Simulation summary

crystal & symmetry & system & functional & remark & result \\
\hline
Al(CH3CH(CH2)CH3)2(acac) adsorbate on the (Al,Co)-terminated CoAl(110) slab & - & acac: acetylacetonate & r2SCAN+rVV10//rev-vdW-DF2 & the same calculation in rev-vdW-DF2 missed its lab check; the slab's lower magnetic state isn't used & binding energy to the surface (negative if bound) -2.36 eV; E_f (vs. Al(s), CH4(g), H2O(g), H2(g)) 7.41 eV \\
ScAl7N8 & Cm & interstitial As, an ordered alloy, with the pure elements as reservoirs & hybrid DFT (HSE06) & a lower state may be missing; not checked against measurements & defect formation energy E^f for a mid-gap Fermi level 7.04 eV; preferred defect charge q with the electron chemical potential at mid-gap 0.00 e; energy of formation for net charge +3 with the electron chemical potential at the VBM 0.62 eV; energy of formation for net charge +1 with the electron chemical potential at the VBM 4.82 eV; energy of formation for net charge 0 with the electron chemical potential at the VBM 7.04 eV; energy of formation for net charge -1 with the electron chemical potential at the VBM 10.58 eV \\
CuAu-I ordered InGaAs2 & P-4m2 & La migration by the interstitial mechanism, an ordered alloy, path: the lowest for long-range travel within one plane, charge +3 & hybrid DFT (HSE06) & a rival form or path lies close; not checked against measurements & lowest principal value of the migration dipole tensor, P_saddle − ⟨P_ground⟩ with the ground state averaged over its orientations (positive when it dilates the lattice) -2.2 eV; intermediate principal value of the saddle-point elastic dipole tensor relative to the orientation-averaged ground state (positive = expansive) -0.1 eV; largest eigenvalue of ΔPij = Pij(saddle) − ⟨Pij(ground state)⟩ averaged over orientations (positive for lattice expansion) 5.5 eV \\
pyridine adsorbed on amorphous SiO2 with 4.1 Si-CH3 per nm² & - & molecularly adsorbed at 0.69 per nm² & RPA@PBEsol//r2SCAN+rVV10 & not checked against measurements; one small patch, and a learned potential made the glass & ΔE_ads (negative means binding) -0.43 eV \\
clean tungsten (110) versus OH-terminated amorphous SiO2 (4.1 OH/nm²) & - & initial uptake of (cyclopentadienyl)tris(dimethylamido)hafnium after the inhibitor acetylacetone (enol) (100 Pa; a layer with a one-molecule gap in each cell wherever it stays), partial pressure of the precursor: 10 Pa & transition-state theory on r2SCAN+rVV10 (no better than guessing on published processes) & this method missed its lab check on sticking probabilities; first steps on ideal surfaces, not a film's selectivity; one patch of a glass that a learned potential made; the slab has a lower form; this approach missed its lab check on selectivity; uptake on W(110) may be too high & log10[uptake rate on W(110) / uptake rate on SiO2] at 150 °C 0.0; log10[uptake rate on W(110) / uptake rate on SiO2] at 250 °C -0.4; log10[uptake rate on W(110) / uptake rate on SiO2] at 350 °C -1.9 \\
C6* (chain) → CCCC* + C2* on Al/Sc-terminated Al3Sc(111) & - & chain-C6: a chain of bare carbon atoms & optB88-vdW//rev-vdW-DF2 & the same calculation in rev-vdW-DF2 missed its lab check & reaction barrier measured from the adsorbed reactant 1.20 eV \\
monoclinic hafnium(IV) oxide & - & Cu_i center, charge -1, atom: O with 1 Cu at 1.95 Å and 3 Hf at 2.14 to 2.18 Å, 2.0 Å from the defect & HSE06 ΔSCF on r2SCAN geometries & such values missed their lab check & O 1s XPS chemical shift vs. the equivalent site in the defect-free crystal 0.20 eV; O 1s core-level shift with respect to the site-averaged pristine bulk value -0.06 eV \\
niobium monoarsenide & #109 & suspended 0.43 nm diameter [110]-oriented nanowire, 4 atoms/cell, cell formula Nb2As2 & RPBE on rescaled r2SCAN geometries & - & electronic density of states at the Fermi energy, N(EF) 0.428 states/(eV atom) \\
interstitial B at the (211) twin boundary in θ-CuAl2 & - & solute coverage 1.36 atoms/nm² & PBEsol + Landauer transport & the same calculation in r2SCAN missed its lab check on pure metals' clean boundaries; may include another fault beside the boundary; may not be converged & added area-specific resistance vs. the undoped boundary 0.070 fΩ m²; Sharvin-corrected specific resistance 0.937 fΩ m²; mean electron reflection probability 48.0 %; specific Landauer conductance (per unit area) 0.5126 ×10¹⁵ S/m² \\
splitting of CH3NC(CH2)NCH* into co-products CH3NCCH2* and HCN* on the (10-11) face of ruthenium & - & - & rev-vdW-DF2 & - & d(N–C) at the transition state for the bond being cleaved 1.83 Å; magnitude of the imaginary vibrational wavenumber at the saddle point, slab kept rigid 428 1/cm; q_ads(TS), net Bader charge -1.13 e; ZPE(TS) − ZPE(reactant state) -0.09 eV \\
HF-mediated Ge–Sn bond scission in the GeSn model cluster GeF3-SnH3 in water & - & associative pathway, 3 additional explicit waters, etchant concentration 1 mol/L & PBE0-D3(BJ)/SMD//B3LYP-D4 & this method missed its lab check & Gibbs free energy of the reactant complex relative to the separated reactants at 25 °C 32.0 kJ mol⁻¹; Gibbs free energy at 25 °C of adduct intermediate Int1 referenced to the infinitely separated reactants 33.5 kJ mol⁻¹; free energy of the second transition state (Ge–F bond formation and hydrogen transfer) with respect to the isolated reactants at 25 °C 81.0 kJ mol⁻¹; Gibbs free energy of the second intermediate (adduct) relative to the separated reactants at 25 °C 61.0 kJ mol⁻¹; free energy of the third transition state (Ge-Sn bond breaking) with respect to the isolated reactants at 25 °C 182.9 kJ mol⁻¹; G_rel of intermediate 3 (bond cleaved, new substituent on the central atom, 25 °C, zero at isolated reactants) 167.3 kJ mol⁻¹ \\
zinc monoxide & - & Pd_Zn center, dopant-favourable growth limit, (Δμ_Pd, Δμ_Zn) = (-0.08, -2.18) eV with respect to the elements & r2SCAN with HSE06 band edges & a lower state may be missing; not checked against measurements & energy of formation for net charge +2 with the electron chemical potential at the VBM 0.90 eV \\
2H-WSe2 & P63/mmc & K on W's site, with the pure elements as reservoirs & rev-vdW-DF2 with HSE06 band edges & not checked against measurements & defect formation energy E^f for a mid-gap Fermi level 5.03 eV; preferred defect charge q with the electron chemical potential at mid-gap -1 e \\
the gas-phase dissociative ionization e⁻ + AsOF3 → AsF3 + O⁺ + 2 e⁻ & - & - & ωB97M-V//ωB97X-D3(BJ) & not checked against measurements & thermochemical reaction threshold ΔE(0 K) 16.40 eV \\
isolated neutral As–Sn diatomic system & - & lowest-energy state found, classical scattering from the repulsive branch, as a function of c.m. collision energy & scalar-relativistic Hartree-Fock & not checked against measurements & transport cross section at 100 eV 4.70 Å²; transport cross section at 300 eV 3.00 Å²; transport cross section at 1000 eV 1.68 Å²; transport cross section at 3000 eV 0.876 Å² \\
cubic scandium sesquioxide & - & S_O center & r2SCAN with HSE06 band edges & an unsure finite-size correction; the host's gap may be too narrow & (+6/+4) level relative to the valence band maximum 0.77 eV; (+6/+4) level's depth below the conduction band minimum 4.93 eV; (+4/+2) level relative to the valence band maximum 1.45 eV; (+4/+2) level's depth below the conduction band minimum 4.24 eV \\
Si₂O≡Si• centre near the interface of SiO2 on Si0.75Ge0.25(001) pseudomorphically strained to Si & - & 0.7 Å into the Si0.75Ge0.25 from interface 2, total charge +1, reaction: among the atoms of Si-H + H on an anion, a step that breaks O-H and forms H-H & HISS & one path at one site in one model; the H2 is bound to the site; the same calculation in HSE06 missed its lab check & initial state (IS) energy with the zero set at the noninteracting neutral dangling bond, gas-phase H2 and Si0.75Ge0.25 valence-band-edge hole -0.20 eV; energy of the final configuration relative to an isolated uncharged dangling bond, H2 in vacuum and a hole at the valence-band maximum of Si0.75Ge0.25 -0.02 eV \\
non-crystalline In–Ga–Zn oxide with [In]:[Ga]:[Zn] = 5:1:3 & - & O atom (bonded to 3 In and 1 Zn at 1.99 to 2.28 Å) (the higher in coupling of 2 such), no defects, quench #3 & r2SCAN with semicore states & such values missed their lab check; a learned potential made the glass & C_Q(¹⁷O) 2.42 MHz \\
Ta(CH3)3* dissociation into Ta(CH3)2* + CH3* on the nitrogen-terminated (10-11) surface of ε-TaN & - & - & RPBE//rev-vdW-DF2 & - & reaction barrier measured from the adsorbed reactant 0.24 eV \\
the reaction cyclo[C(CH3)CH2CHCHCHCH]* → PhMe* + H* on Mo(110) & - & - & optB88-vdW//rev-vdW-DF2 & not checked against measurements & ΔE_rxn (species adsorbed separately) -0.95 eV \\
a-Si3N4 slab terminated by NH2 (4.3 nm⁻²) and NH (4.3 nm⁻²) & - & hexamethyldisilazane adsorbed, 1.16 nm² of surface per supercell & r2SCAN+rVV10 & one patch of a glass that a learned potential made; the slab has a lower form & nearest-neighbour distance from the molecule's N to surface H 2.26 Å; nearest-neighbour distance from the molecule's H to surface N 2.38 Å; net charge of the adsorbed molecule by Bader charge analysis -0.01 e \\
isolated neutral Pd–Sn diatomic system & - & energies in the center-of-mass system, collision at zero impact parameter, lowest state found & scalar-relativistic Hartree-Fock & not checked against measurements & apsis of the collision at 1000 eV 0.714 Å; apsis of the collision at 3000 eV 0.515 Å \\
carbon & #227 & Cu_C center, charge 0, spin 3/2, about Td symmetry, nucleus: Cu with 4 C at 1.79 Å, part of the defect and with the most spin & PBEsol on HSE06 geometries & - & Voronoi atomic spin population ρ 0.700 electrons \\
non-crystalline InGaZnO4 formed by cooling at 3 kelvin per picosecond & - & In atom (bonded to 5 O; 3.51 Å from the defect) at interstitial H (charge -1; as a hydroxyl; nearest metals In at 2.5 Å, In at 2.5 Å, In at 2.7 Å, Zn at 2.8 Å and Zn at 2.8 Å) & HSE06 on r2SCAN geometries & such values missed their lab check, which had only other elements; a learned potential made the glass; it may ionize in a larger cell; metals trap two of the electrons, and in HSE06 such forms are almost never as stable as charge +1; includes a lasting rearrangement of the glass; the sign means little, as η is near 1 & ¹¹⁵In nuclear quadrupole coupling constant (C_Q) 318 MHz \\